{"formula": "cubic SrPd₄Si₁₂", "sg": "Im3̄, #204", "xc": "r²SCAN", "states at the Fermi level per eV per atom of its element (Sr 4d)": 0.26, "states at the Fermi level per eV per atom of its element (Pd 4d)": 0.099, "states at the Fermi level per eV per atom of its element (Si 3p)": 0.53}
{"formula": "hexagonal LiGdSn", "sg": "P6₃mc, #186", "xc": "r²SCAN", "volume [Å³/atom]": 23.8}
{"formula": "tetragonal Ta₅VIr₂", "sg": "P4̄m2, #115", "xc": "r²SCAN", "states at the Fermi level [per eV per atom]": 0.37}
{"formula": "monoclinic KCuTiSeS₂", "sg": "P2₁/m, #11", "xc": "r²SCAN", "interband ε2 (3 eV)": 3.6, "interband ε2 (5 eV)": 6.1}
{"formula": "La4Co3Ge8", "sg": "Pmm2", "xc": "r²SCAN", "states at the Fermi level [per eV per atom]": 0.49}
{"formula": "orthorhombic Ba₂MgCuZn₂", "sg": "Ibam, #72", "xc": "r²SCAN", "formation energy [eV/atom]": -0.09}
{"formula": "rhombohedral Cu₂Cr₃HfSe₈", "sg": "R3̄m, #166", "xc": "r²SCAN", "bulk modulus [GPa]": 78}
{"formula": "PtSiSb", "sg": "Pbca", "xc": "r²SCAN", "shear modulus [GPa]": 85.8, "Young's modulus [GPa]": 212, "Poisson ratio": 0.24, "density [g/cm³]": 9.79, "hydrostatic bulk modulus [GPa]": 134, "universal anisotropy index": 0.19}
{"formula": "tetragonal ZrIrAl₅", "sg": "P4/mmm, #123", "xc": "r²SCAN", "elastic constant (C11) [GPa]": 252, "elastic constant (C12) [GPa]": 47.7, "elastic constant (C13) [GPa]": 74.5, "elastic constant (C33) [GPa]": 249, "elastic constant (C44) [GPa]": 76.6, "elastic constant (C66) [GPa]": 62.1}
{"formula": "monoclinic NiRhB", "sg": "C2/m, #12", "xc": "r²SCAN", "elastic constant (C46) [GPa]": 4.6}
{"formula": "orthorhombic BaCuMgTe₃", "sg": "Cmcm, #63", "xc": "r²SCAN+rVV10", "mean Bader charge (Ba) [e]": 1.38, "mean Bader charge (Cu) [e]": 0.19, "mean Bader charge (Mg) [e]": 1.64, "mean Bader charge (Te) [e]": -1.07}
{"formula": "tetragonal Hf₅NbRh₄", "sg": "P4/mmm, #123", "xc": "r²SCAN", "elastic constant (C11) [GPa]": 214, "elastic constant (C12) [GPa]": 199, "elastic constant (C13) [GPa]": 123, "elastic constant (C33) [GPa]": 258, "elastic constant (C44) [GPa]": 58.3, "elastic constant (C66) [GPa]": 63.9}